Computed values

[r2SCAN] inverse Heusler Mn2NiGe: mean Bader basin volume (Mn) = 11.4 Å³, mean Bader basin volume (Ni) = 12.7 Å³, mean Bader basin volume (Ge) = 16.0 Å³
[r2SCAN] ZrIr in Cmcm, #63: interband ε2 (0.5 eV) = 61, interband ε2 (0.75 eV) = 51, interband ε2 (1 eV) = 32, interband ε2 (1.25 eV) = 18, interband ε2 (1.5 eV) = 22, interband ε2 (2 eV) = 25
[HSE06] CaSeO3 in P2_1/c, #14: calculated least direct gap = 6.08 eV, calculated band gap with spin-orbit coupling = 5.81 eV
[r2SCAN] CsRbGa2As2O7 in Imm2, #44: gap slope with pressure = 8.8 meV/GPa, calculated gap slope with log volume = -0.42 eV, calculated least direct gap slope with log volume = -0.43 eV, hydrostatic bulk modulus = 47.7 GPa